Simulation summary

- Ru/o-Hf0.5Zr0.5O2/Ru stack in short circuit ((111)-oriented Pca2_1 film, (0001)-oriented metal), 6 cation planes thick, ordered alloy, hcp Ru strained to fit the film, abrupt single-domain model, polarization counted from cubic fluorite, with 1/2 O removed and 1/2 F added for each outermost cation at its top interface, polarized away from the top interface, planes counted from the interface that the polarization points away from: r²SCAN+rVV10 (remark: not checked against measurements) out-of-plane polar cation–anion displacement in cation layer 2 0.19 Å, out-of-plane polar cation–anion displacement in cation layer 3 0.19 Å, out-of-plane polar cation–anion displacement in cation layer 4 0.19 Å, out-of-plane polar cation–anion displacement in cation layer 5 0.19 Å, out-of-plane polar cation–anion displacement in cation layer 6 0.24 Å
- gaseous TiF3Cl, name: chlorotrifluorotitanium: PBE0-D3(BJ)//ωB97X-D3(BJ) ionization energy without geometry relaxation 12.66 eV
- clean W(110) surface, reaction [C2H6N]* + HfCp(OMe)3 → OMe* + [C2H6N]Hf(C5H5)(OMe)2 (HfCp(OMe)3 = (cyclopentadienyl)trimethoxohafnium) at a full inhibitor layer of bis(dimethylamino)dimethylsilane (bound by SiMe2(NMe2)2 → SiC4H12N* + C2H6N*; 1.3 per nm²), 1.48 nm² surface unit cell: rev-vdW-DF2//r²SCAN+rVV10 (remark: not checked against measurements; a structure isn't fully relaxed; from a constrained structure, not a true saddle) ETS − E(separated reactants) 1.31 eV, surface reaction barrier starting from the adsorbed state 1.84 eV
- reaction Ti(N(CH3)2)3(Cp)* → Ti(N(CH3)2)2(Cp)* + N(CH3)2* on Si-terminated C54-TiSi2(111): harmonic transition-state theory on rev-vdW-DF2 (remark: this method missed its lab check on barriers) decadic logarithm of the forward rate coefficient in s⁻¹ at 200 °C 5.2, decadic logarithm of the forward rate coefficient in s⁻¹ at 300 °C 6.5, decadic logarithm of the forward rate coefficient in s⁻¹ at 400 °C 7.4, log10 kb (s⁻¹ per site, unit coverages) at 300 °C -0.3, log10 of the reactive sticking probability at 300 °C -3.8
- reaction CH2CHC(O)CHCHCHC* + O* → CH2CHC(O)CHCCHC* + OH* on the Rh(111) surface: r²SCAN+rVV10//rev-vdW-DF2 (remark: the same calculation in rev-vdW-DF2 missed its lab check; the slab's lower magnetic state isn't used) E_act vs. separately adsorbed reactants 1.65 eV
- 2H-AlN, N interstitial next to H in an interstitial position (N_i–H_i), charge +1, spin 1/2, about C1 symmetry, nucleus: N with 1 N at 1.34 Å and 2 Al at 1.85 to 1.86 Å, part of the defect and with the most spin: HSE06 hybrid DFT atomic p spin population ρp (PAW sphere) 0.433 electrons
- ScPtSi (Pnma, no. 62), r²SCAN geometry, b < a < c setting: r²SCAN + SOC + Boltzmann transport with a constant relaxation time (remark: the same calculation in r2SCAN missed its lab check on Hall coefficients for a constant mean free path; so anisotropic that a polycrystal's value can lie far from the mean) ordinary Hall effect (OHE) coefficient in a weak a-axis magnetic field at 295 K (negative for electrons) 5.65 ×10⁻¹⁰ m³/C, weak-field ordinary Hall coefficient at 295 K with the magnetic field along the b axis 0.725 ×10⁻¹⁰ m³/C, ordinary Hall resistivity per unit field ρH/B at 295 K for weak B along c (negative for electron-like conduction) 3.05 ×10⁻¹⁰ m³/C, orientation-averaged normal Hall coefficient at 295 K (low field, negative for n-type conduction) 3.14 ×10⁻¹⁰ m³/C
- HF2⁻ attack on a GeH2(OH)-SnH3 cluster representing GeSn with Ge–Sn bond rupture in aqueous medium, 3 extra explicit H2O, [etchant] = 1 M, direct route, no adduct: ωB97M-V/SMD//B3LYP-D4 (remark: this method missed its lab check; the change with temperature is unreliable) largest free energy barrier at 80 °C measured from the reactants or any preceding minimum 116.0 kJ/mol, log₁₀(k_TST/s⁻¹) per bond (80 °C, [etchant] = 1 M) -4.3
- OH-terminated amorphous SiO2 (4.1 OH nm⁻²), reaction O-H* + MoCl5 → O-MoCl4* + HCl at a full inhibitor layer of 2,2,6,6-tetramethyl-3,5-heptanedione (enol) (bound by Hthd + OH* → C11H19O2* + H2O; 1.4 per nm²), 1.45 nm² periodic slab, gas held at 10 Pa: transition-state theory on r²SCAN+rVV10 (remark: not checked against measurements; one patch of a glass that a learned potential made; the reference layer relaxed to a lower form; the slab has a lower form; with estimated vibrations) Arrhenius activation energy of the reaction from the adsorbed state at 400 °C 0.94 eV, base-10 logarithm of the Arrhenius A factor for reaction from the adsorbed precursor state in s⁻¹ at 400 °C 11.1, log k (base 10, k in s⁻¹) for the surface reaction from the adsorbed state at 400 °C 4.1, decadic logarithm of the reverse reaction rate constant, k in s⁻¹, at 400 °C 10.4, log10 γ (γ = reaction probability per collision) at 400 °C -8.6
- ScAl7N8 (Cm, no. 8), Ta substituting for Sc (TaSc), ordered compound, μi set to the pure elements: rev-vdW-DF2 with HSE06 band edges (remark: not checked against measurements) formation energy with the Fermi level at midgap 1.97 eV, energetically most favorable charge state, Fermi level halfway between VBM and CBM 2 e
- reaction RhBr(CO)⁺(g) → RhBr(g) + CO⁺(g): ωB97M-V//ωB97X-D3(BJ) (remark: not checked against measurements) dissociation energy (T = 0 K) 6.91 eV
- BP (F-43m, no. 216), 90° Shockley partials, Burgers vector 1/6⟨112⟩, line along ⟨110⟩, glide plane (111), core structure: glide set, with the double-period reconstruction, dipole array with cores 16 Å apart: dielectric-dependent r²SCAN hybrid on r²SCAN geometries (remark: the same calculation in HSE06 missed its lab check) highest occupied level relative to the bulk VBM, over both cores (bulk band gap 2.0 eV) 0.20 eV, lowest unoccupied level relative to the bulk VBM (over both cores, bulk band gap 2.0 eV) 1.51 eV